DFT results

Within rev-vdW-DF2, the Si-terminated PtSi(011) surface with adsorbed N atoms (lattice axes b < a < c) (supercell area of 1.58 nm²) (remark: the surface itself rearranges; at best metastable in rev-vdW-DF2; lies above a mixture of thinner and denser layers in rev-vdW-DF2; may be far too high, as forms that rebuild the surface were set aside) is found to have a work function at an adsorbate density of 2.5 nm⁻² of 5.67 eV, an average QTAIM (Bader) charge per adsorbate at 2.5 nm⁻² of -1.90 e, a work function at an adsorbate density of 5.1 nm⁻² of 6.14 eV, an average QTAIM (Bader) charge per adsorbate at 5.1 nm⁻² of -1.70 e, a work function at an adsorbate density of 6.3 nm⁻² of 5.95 eV and an average QTAIM (Bader) charge per adsorbate at 6.3 nm⁻² of -1.74 e.

Cl2/monolayer MoS2, freestanding (adsorbed as the whole molecule, 0.72 per square nanometre) was studied in r²SCAN+rVV10, where its closest nonbonded contact between adsorbate Cl and surface S equals 2.79 Å and its largest change in Cl-Cl bond length on adsorption equals 0.044 Å.

Within scalar-relativistic r²SCAN, an isolated neutral Na–Ir atom pair (most stable electronic state found) is found to have a HOMO level at 0.6 Å separation of -5.54 eV, a HOMO level at 0.7 Å separation of -4.90 eV, a HOMO level at 0.8 Å separation of -4.74 eV, a HOMO level at 0.9 Å separation of -3.57 eV, a HOMO level at 1 Å separation of -2.85 eV and a HOMO level at 1.1 Å separation of -3.61 eV.

AlCl(ads) on W(110) (supercell area of 1.14 nm²) was studied in rev-vdW-DF2, where its work function at an adsorbate density of 10.5 nm⁻² equals 5.00 eV, its average QTAIM (Bader) charge per adsorbate at 10.5 nm⁻² equals 0.57 e, its work function at an adsorbate density of 12.3 nm⁻² equals 5.25 eV and its average QTAIM (Bader) charge per adsorbate at 12.3 nm⁻² equals 0.59 e.

the gas-phase dissociation ReO(NH2)⁻ → Re(NH2) + O⁻ was studied in ωB97M-V//ωB97X-D3(BJ) (remark: not checked against measurements; a ground state's spin is unsure), where its ΔE of dissociation at 0 K equals 6.54 eV.

Within r²SCAN+rVV10, CoCp(CO)2 adsorbed on fluorinated monoclinic HfO2(001), with 7.6 bridging F per nm² (adsorbed as the whole molecule, 0.95 per square nanometre) (remark: one of several forms of this termination; the surface is metastable, as it has a lower form) is found to have a net Bader charge of the adsorbate of 0.06 e and a shift in the local vacuum level above the surface upon adsorption of -1.44 eV.

Within r²SCAN+rVV10, polar orthorhombic (Pca21) ZrO2 with Ti on 6.25% of the cation sites (+1% biaxially strained (001) film, disorder represented by a single Zr30Ti2O64 SQS, concerted polarization flip along the tetragonal pathway) (remark: not checked against measurements; the tetragonal structure is distorted) is found to have a ferroelectric switching energy barrier of 26.6 meV per formula unit, an energy of the switched state relative to the initial state, with the dopant sites unchanged of 3.2 meV per formula unit and a spontaneous polarisation along c, taken as half the switched charge of 47.2 μC/cm².

The reaction Hf(HCOO)* + F* + HCOOH(g) → Hf(HCOO)2* + HF(g) at a top Hf atom (originally bonded to 6 F) on a-HfF4 (1.39 nm² supercell) was studied in r²SCAN+rVV10 (remark: not checked against measurements; one site of one small amorphous model), where its ΔE of ligand uptake equals -0.05 eV.

a single Al adatom on Al(111) was studied in DFT-PBEsol (remark: the same calculation in r2SCAN+rVV10 missed its lab check on metal adatoms), where its adsorption energy referenced to the isolated gas-phase atom (negative if bound) equals -2.974 eV.

Within scalar-relativistic r²SCAN, an isolated neutral Kr–Pb atom pair (lowest-energy electronic solution found, classical scattering integral over the repulsive part of the pair potential, Kr impact on Pb at rest, energy as E_lab) (remark: not checked against measurements) is found to have a stopping cross section due to elastic nuclear collisions at 140 eV of 325 eV Å², a stopping cross section due to elastic nuclear collisions at 421 eV of 609 eV Å², a stopping cross section due to elastic nuclear collisions at 1404 eV of 1150 eV Å² and a stopping cross section due to elastic nuclear collisions at 4213 eV of 1870 eV Å².

Within ωB97M-V//ωB97X-D3(BJ), anion dissociation (RuBr(CO)2⁻ → Ru(CO)2⁻ + Br, gas phase) (remark: not checked against measurements; unsure, as CCSD(T) disagrees) is found to have a ΔE of dissociation at 0 K of 4.81 eV.

Si–N bond cleavage in Si(OH)3-NHSi(CH3)3 (a cluster model of SiCN) by H3PO4 in aqueous solution (with 3 extra explicit water molecules and 1 M etchant, via an associative route) was studied in ωB97M-V/SMD//B3LYP-D4 (remark: this method missed its lab check; the change with temperature is unreliable; ωB97M-V's Si-N barriers are far below those from measured etch rates), where its Gibbs free energy of activation ΔG‡ at 80 °C for the greatest climb from the reactants or any previously reached minimum equals 30.4 kJ/mol, its common logarithm of the transition-state theory (TST) rate per bond per second in 1 molar etchant at 80 °C equals 8.4, its Gibbs free energy of activation ΔG‡ at 160 °C for the greatest climb from the reactants or any previously reached minimum equals 48.6 kJ/mol and its common logarithm of the transition-state theory (TST) rate per bond per second in 1 molar etchant at 160 °C equals 7.1.

Within r²SCAN+rVV10//rev-vdW-DF2, the reaction Al(CH3CH(CH2)CH3)2(N(CH3)2)* → Al(CH3CH(CH2)CH3)2* + N(CH3)2* on Al/Sc-terminated Al3Sc(111) (remark: this method puts whole depositions too far uphill) is found to have a reaction energy E_rxn, non-interacting separate adsorbates of 0.13 eV.

Within scalar-relativistic r²SCAN, an isolated pair of neutral P and Cu atoms (lowest electronic state found, classical scattering by the repulsive part of the potential, by centre-of-mass energy) (remark: not checked against measurements) is found to have a MTCS at 100 eV of 2.89 Å², a MTCS at 300 eV of 1.76 Å², a MTCS at 1000 eV of 0.910 Å² and a MTCS at 3000 eV of 0.426 Å².

Within HSE06-D3(BJ)//r²SCAN+rVV10 with a ωB97M-V cluster correction, the etch step (*N)2SiF2 + HCOOH(g) → (*N)SiF2(OCHO) + *NH (HCOOH breaking the Si-N back bond; once the site has reacted with 1 HF; the site also has a dative bond to *NH2) on β-Si3N4(0001) surface with 6.0 NH2 groups and 6.0 NH groups per nm² (cell area 1.50 nm²) (remark: r2SCAN+rVV10 missed its lab check on barriers; other bonds change too) is found to have a reverse barrier height of 3.20 eV.

An O atom (neighbours Ga at 1.84 Å (which has 3 O), In at 2.06 Å (6 O), Zn at 2.10 Å (5 O); 3.15 Å from the defect) at an O vacancy (charge +1; the missing O was bonded to 2 In and 2 Ga; nearest metals Ga at 1.9 Å, In at 2.3 Å, Ga at 2.5 Å, In at 2.8 Å and In at 3.6 Å) in amorphous InGaZnO_x (In/Ga/Zn molar ratio 2/3/1) was studied in LAK on r²SCAN geometries (remark: a learned potential made the glass; it may ionize in a larger cell; this form is never the stable one in HSE06), where its atomic s spin population ρs in the PAW sphere equals 0.005 electrons and its spin-up minus spin-down p occupancy of the atom's PAW sphere equals 0.053 electrons.

wurtzite-structure GaN containing 8.33 at.% magnesium and 8.33 at.% silicon relative to total cations ((0001) film, biaxial strain ε = 0%, one Ga40Mg4Si4N48 quasirandom cell, no domain walls) was studied in DFT (LDA) (remark: not checked against measurements), where its piezoelectric stress constant e33 equals 0.85 C/m², its piezoelectric stress constant e31 equals -0.48 C/m², its piezoelectric stress constant e15 equals -0.33 C/m² and its e31,f equals -0.70 C/m².

A surface O atom (bonded to H and Si, and to Zr of the adsorbate; 0.3 Å below the adsorbate-free surface's top heavy atom) beside intact adsorbed ZrCl4 on SiO2 (amorphous, dried, strained and exposed Si, free OH: 1.4/nm²) (θ = 0.69 nm⁻²) was studied in r²SCAN ΔSCF on r²SCAN+rVV10 geometries (remark: its lab check passed, but had no case like this; one small patch, and a learned potential made the glass; the surface is metastable, as it has a lower form; at best metastable, as a reacted form is lower), where its O 1s XPS binding energy referred to the vacuum level of the surface before adsorption and calibrated to a single measured peak equals 539.46 eV, its O 1s chemical shift referenced to the substrate's own O 1s line equals 1.30 eV, its initial-state contribution to the substrate-referenced oxygen 1s binding-energy shift equals 1.12 eV and its final-state contribution to the O 1s core-level shift relative to the substrate peak equals 0.18 eV.

Within optB86b-vdW on r²SCAN geometries, solute Na atoms in Ta (Im-3m) (remark: the same calculation in r2SCAN missed its lab check on differences between solutes) is found to have an activation energy for vacancy-mediated diffusion at equilibrium, referenced to the most stable site of 3.45 eV.

Within CCSD(T)//PBE0-D3(BJ), the gas-phase reaction SiI2(CH3)2 → SiI(CH3)2 + I is found to have an enthalpy of reaction at 298 K of 317.6 kJ/mol.

A Zn atom (bonded to 4 O; 3.90 Å from the defect) at interstitial H (charge -1; as H on metal; nearest metals Zn at 1.8 Å, In at 1.8 Å, Zn at 3.0 Å, Ga at 3.0 Å and In at 3.0 Å) in amorphous In-Ga-Zn oxide (In:Ga:Zn = 2:1:2) was studied in DFT-r2SCAN (remark: such values missed their lab check; a learned potential made the glass; usually not the lowest form at this charge; includes a lasting rearrangement of the glass; the sign means little, as η is near 1), where its nuclear quadrupole coupling constant C_Q of ⁶⁷Zn equals -16.7 MHz and its EFG tensor asymmetry equals 0.97.

Al-Ta co-doped m-HfO2 (P21/c), 12.5 cat% Al and 12.5 cat% Ta (0 GPa, Hf24Al4Ta4O64 quasirandom supercell, single configuration) was studied in DFT-HSE06 (remark: not checked against measurements), where its smallest pseudocubic lattice constant equals 5.061 Å, its second-longest pseudocubic lattice parameter equals 5.070 Å and its longest pseudocubic axis equals 5.291 Å.

CF3C(O)CC(CF)O_ads → CC(O)CC(CF3)O_ads + F_ads on aluminum-terminated theta-phase CuAl2(001) was studied in optB88-vdW//rev-vdW-DF2 (remark: not checked against measurements; the surface itself rearranges), where its reaction energy E_rxn, non-interacting separate adsorbates equals -1.92 eV.

Within transition-state theory on ωB97M(2)//PBE0-D3(BJ), the gas-phase reaction La(NMe2)3 + NH3 → La(NH2)(NMe2)2 + HNMe2 (remark: not checked against measurements; the saddle lies below the separated products; the reactants first form a complex; the barrier from the reactants' complex may be much higher) is found to have a decadic logarithm of the rate per molecule (s⁻¹) at T = 200 °C with 100 Pa of the co-reactant of 6.3, a decadic logarithm of the rate per molecule (s⁻¹) at T = 300 °C with 100 Pa of the co-reactant of 5.7 and a decadic logarithm of the rate per molecule (s⁻¹) at T = 400 °C with 100 Pa of the co-reactant of 5.3.

The reaction Al* + F* + Al(CH3)3(g) → Al(CH3)* + AlF(CH3)2(g) at a top Al atom (originally bonded to 3 O and 3 F) on α-Al2O3(0001) slab with a fluorinated surface holding 15.3 F per nm² (1.37 nm² supercell) was studied in RPBE//r²SCAN+rVV10 (remark: not checked against measurements), where its ΔE of ligand uptake equals 0.97 eV.

Within binary-encounter-Bethe (BEB) theory on Hartree-Fock orbitals with an ωB97M-V threshold, gaseous AlCl2(Me-amd) (name: dichloro(N,N'-dimethylacetamidinato)aluminium) (remark: not checked against measurements) is found to have a total electron-impact ionization cross section Q_ion(70 eV) of 21.8 Å², a total electron-impact ionization cross section Q_ion(100 eV) of 21.2 Å², a total electron-impact ionization cross section Q_ion(200 eV) of 16.8 Å², a total electron-impact ionization cross section Q_ion(500 eV) of 9.81 Å² and a total electron-impact ionization cross section Q_ion(1000 eV) of 5.93 Å².

Within RPBE//rev-vdW-DF2, MoBr4_ads + AlH2_ads → AlH2Br_ads + MoBr3_ads over Mo(110) (remark: the barrier may be far too high, as the path may not begin at the reactant's lowest pose; only an estimate, as no saddle converged; a reactant or product has no intact minimum) is found to have a transition-state energy relative to the separately adsorbed reactants of 0.35 eV.

the reaction AlCl2(NH3)(g) → AlCl(NH3)(g) + Cl(g) was studied in B2GP-PLYP-D3(BJ)//ωB97X-D3(BJ) (remark: not checked against measurements), where its bond cleavage energy at 0 K equals 3.71 eV.

Within DD-RSH-CAM, magnesium incorporated on the carbon sublattice in 3C-SiC (F-43m) is found to have an E(3+/4+) - E_VBM of 0.89 eV, an E_CBM - E(3+/4+) of 1.55 eV, an E(0/+) - E_VBM of 1.98 eV and an E_CBM - E(0/+) of 0.46 eV.

Within scalar-relativistic LDA, an isolated neutral Br–Pb atom pair (lowest state found, E(AB) − E(A) − E(B)) (remark: not checked against measurements; lacks spin-orbit coupling, which matters here) is found to have an interaction energy at a separation of 1.8 Å of 5.399 eV, an interaction energy at a separation of 2 Å of -0.441 eV, an interaction energy at a separation of 2.2 Å of -3.023 eV and an interaction energy at a separation of 2.4 Å of -3.994 eV.

Within DFT-r2SCAN, silver diffusion by exchange with a vacancy in MoSi2 (I4/mmm) (substitutional on the Mo site, paired with V_Mo) is found to have a QTAIM charge of Ag in the ground-state configuration of -0.26 e, a m_Ag, lowest-energy state of 0.0 μB, a relaxation volume in the lowest-energy state of 2.5 Å³, a shortest Ag-Si distance in the lowest-energy state of 2.65 Å and a shortest Ag-Mo distance in the lowest-energy state of 3.21 Å.

The reaction O-H* + Ru(EtCp)2 → O-Ru(EtCp)* + EtCpH (Ru(EtCp)2 = bis(ethylcyclopentadienyl)ruthenium) at a full inhibitor layer of butylphosphonic acid (bound by BuPO3H2 + OH* → PC4H10O3* + H2O; 1.4 per nm²) on amorphous WO3 with 4.1 OH per nm² (a model of tungsten's native oxide) (1.46 nm² cell, gas at 10 Pa) was studied in transition-state theory on r²SCAN+rVV10 (remark: not checked against measurements; an upper limit; from a constrained structure, not a true saddle; one patch of a glass that a learned potential made; with estimated vibrations), where its log10 of the reaction probability at 250 °C equals -9.0.